YIn$_2$GaN$_4$(010) surface (Cm) (7.1 Å thick film) was studied in GGA-PBE, where its surface energy equals 1.06 J/m².
Within LDA, AlCu(11$\bar{2}$0) surface (R$\bar{3}$m) (6.9 Å thick film) (remark: doubtful: it includes the strain energy of another functional's geometry) is found to have a surface energy of 1.57 J/m².
corundum-type indium(III) oxide(0001) surface (R$\bar{3}$c) (14.8 Å thick film) was studied in r²SCAN, where its surface energy equals 1.36 J/m².
YAgTe$_2$(100) surface (P$\bar{4}$2$_1$m) (6.9 Å thick film) was studied in GGA-PBEsol, where its surface energy equals 0.42 J/m².
The (110) surface of ThSiO4 (I41/amd) (10.1 Å film) was studied in r2SCAN+D3(BJ)-ATM, where its surface energy equals 1.38 J/m².
Within vdW-DF-cx, cotunnite-type barium hydride(100) surface (9.9 Å thick film) (remark: doubtful: it includes the strain energy of another functional's geometry) is found to have a surface energy of 0.56 J/m².
GeSi$_3$C$_3$Sn(11$\bar{2}$0) surface (P3m1) (6.8 Å thick film) was studied in GGA-PBE, where its surface energy equals 0.84 J/m².
TaWN$_2$(11$\bar{2}$0) surface (P3m1) (4.5 Å thick film) was studied in LDA (remark: doubtful: it includes the strain energy of another functional's geometry), where its surface energy equals 1.89 J/m².
delafossite YCuO$_2$(11$\bar{2}$0) surface (R$\bar{3}$m) (3.5 Å thick film) was studied in MACE-MPA-0 (machine-learned potential), where its surface energy equals 0.75 J/m².
Within GGA-PBEsol, cadmium germanium phosphide chalcopyrite(110) surface (4.0 Å thick film) is found to have a surface energy of 0.61 J/m².
Within vdW-DF-cx, L12-ordered Fe$_3$Pt(111) surface (8.6 Å thick film) (remark: doubtful: it includes the strain energy of another functional's geometry) is found to have a surface energy of 2.66 J/m².
β-quartz beryllium fluoride(10$\bar{1}$1) surface (6.6 Å thick film) was studied in PBE+D3(BJ) (remark: doubtful: it includes the strain energy of another functional's geometry), where its surface energy equals 0.64 J/m².
B$_2$NP(11$\bar{2}$0) surface (R3m) (10.2 Å thick film) was studied in PET-MAD-S 1.6 (machine-learned potential), where its surface energy equals 0.49 J/m².
Within rigid-ion Morse (force field), magnesium orthostannate(010) surface (Pbam) (4.9 Å thick film) is found to have a surface energy of 1.25 J/m².
Within r²SCAN, dibarium nitride(11$\bar{2}$0) surface (R$\bar{3}$m) (3.9 Å thick film) (remark: doubtful: it includes the strain energy of another functional's geometry) is found to have a surface energy of 0.21 J/m².
Within r²SCAN, Mg$_3$ZnO$_4$(11$\bar{2}$0) surface (R$\bar{3}$m) (6.0 Å thick film) (remark: doubtful: it includes the strain energy of another functional's geometry) is found to have a surface energy of 2.20 J/m².